Calculated properties

Na2Sn2W3O12 in I213, (310) surface / DFT (r2SCAN) (remark: perhaps lowered by a distortion) / surface formation energy 0.34 J m-2
Ca2Nb2O7 in Fd-3m, (331) surface / DFT (r2SCAN) (remark: may be polar) / surface formation energy 1.36 J m-2
WRu2Ir in Pmm2, (111) surface / DFT (r2SCAN) / surface formation energy 3.26 J m-2
(111)-oriented cubic Sc$_2$CdS$_4$ surface in Fd$\bar{3}$m / DFT (r2SCAN) / surface formation energy 0.84 J m-2
(110)-oriented monoclinic Ru$_2$Tm$_3$Pr$_2$ surface in C2/c / DFT (r2SCAN) / surface formation energy 1.09 J m-2
(104)-oriented triclinic Nb$_2$Li$_6$O$_7$ surface in P$\bar{1}$ / DFT (r2SCAN) / surface formation energy 0.89 J m-2
(101)-oriented tetragonal Cu$_{11}$La$_{12}$Sb$_{16}$ surface in P$\bar{4}$ / DFT (r2SCAN) / surface formation energy 1.01 J m-2
Hf6N in Pmma, (311) surface / DFT (r2SCAN) / surface formation energy 2.09 J m-2
(102)-oriented orthorhombic HgSiI$_2$ surface in Pmma / r2SCAN+rVV10 (remark: perhaps lowered by a distortion) / surface formation energy 0.11 J m-2
(001)-oriented orthorhombic TcBaK$_3$Sb$_3$F$_{24}$ surface in Pmm2 / DFT (r2SCAN) (remark: perhaps lowered by a distortion) / surface formation energy 0.60 J m-2
(011)-oriented triclinic PbGe$_{12}$Si$_{11}$O$_{48}$ surface in P1 / DFT (r2SCAN) / surface formation energy 0.85 J m-2
Y2AlSi2 in Immm, (211) surface / DFT (r2SCAN) / surface formation energy 1.27 J m-2